{"compound": "(20-21)-oriented C14 Laves phase ZrFe₂ surface", "method": "DFT (r2SCAN)", "γ_surf [J m-2]": 2.40}